DFT results

* short-circuited Pt/o-Hf0.5Zr0.5O2/Pt heterostructure (polar Pca2_1 phase, all layers (111)-oriented), 6 cation planes thick, ordered alloy, fcc Pt strained to fit the film, abrupt single-domain model, polarization counted from cubic fluorite, with W in place of all the outermost cations and 1 O added for each outermost cation at its top interface, polarized away from the top interface: RPBE on r2SCAN+rVV10 geometries (remark: the same calculation in HSE06 missed its lab check; an electrode reconstructed; sensitive to spin; the film became distorted at an interface) electron barrier height for polarization directed away from the interface 2.02 eV, electron SBH at the interface on the head side of the polarization vector 2.13 eV, φBp at the interface where P points from the electrode into the film 2.11 eV, hole Schottky barrier height with polarization pointing toward the interface 1.99 eV
* zero-bias MIM junction of FE Hf0.5Zr0.5O2(111) (Pca2_1) with Ru(0001) on both sides, 6 cation planes thick, ordered alloy, hcp Ru strained to fit the film, abrupt single-domain model, polarization counted from cubic fluorite, with Mo in place of all the outermost cations and 1 O added for each outermost cation at its top interface, polarized away from the top interface: LDA on r2SCAN+rVV10 geometries (remark: the same calculation in HSE06 missed its lab check) electron barrier height for polarization directed away from the interface 2.13 eV, electron SBH at the interface on the head side of the polarization vector 1.77 eV, φBp at the interface where P points from the electrode into the film 1.86 eV, hole Schottky barrier height with polarization pointing toward the interface 2.22 eV
* shorted capacitor of polar (Pca21) ZrO2 (001) on Ti-ended TiN(111) and under Mo(110), 8 cation planes thick, rock-salt TiN and bcc Mo strained to fit the film, abrupt single-domain model, polarization counted from cubic fluorite, polarized toward the top interface: TASK on r2SCAN+rVV10 geometries (remark: the same calculation in HSE06 missed its lab check) electron barrier height for polarization directed away from the interface 1.07 eV, electron SBH at the interface on the head side of the polarization vector 1.79 eV, φBp at the interface where P points from the electrode into the film 4.06 eV, hole Schottky barrier height with polarization pointing toward the interface 3.33 eV
* zero-bias MIM junction of FE Hf0.5Zr0.5O2(001) (Pca2_1) with W(110) on both sides, 8 cation planes thick, ordered alloy, bcc W strained to fit the film, single domain, polarization counted from cubic fluorite, with Si in place of all the outermost cations at its top interface, polarized toward the top interface: LDA on r2SCAN+rVV10 geometries (remark: the same calculation in HSE06 missed its lab check) electron SBH at the interface on the head side of the polarization vector 1.06 eV